First-principles data

PBEsol on HSE06 geometries run on monoclinic HfO2, Hf-site W complexed with an O vacancy, charge 0, spin 1, on the O site with 4 Hf at a mean 2.20 Å, about C1 symmetry, nucleus: O with 2 Hf at 2.04 to 2.10 Å and 1 W at 2.06 Å, 2.06 Å from the atom with the most spin finished: isotropic ¹⁷O hyperfine coupling a = 2.62 MHz, axial ¹⁷O hyperfine coupling b (A∥ = a + 2b) = -3.20 MHz, quadrupole coupling eQVzz/h of ¹⁷O = -2.49 MHz, net spin on the atom (in its Voronoi cell) = 0.102 electrons
hybrid DFT (HSE06) run on alpha-Al2O3, O-site F complexed with O-site F, charge -1, spin 1/2, about C1 symmetry, nucleus: O with 4 Al at 1.84 to 2.07 Å, 2.98 Å from the atom with the most spin (remark: this charge is never the stable one) finished: isotropic ¹⁷O hyperfine coupling a = -70.7 MHz, axial ¹⁷O hyperfine coupling b (A∥ = a + 2b) = -8.66 MHz, quadrupole coupling eQVzz/h of ¹⁷O = 3.13 MHz, field-gradient asymmetry η = 0.44, net spin on the atom (in its Voronoi cell) = 0.070 electrons, net s spin on the atom (in its PAW sphere) = 0.008 electrons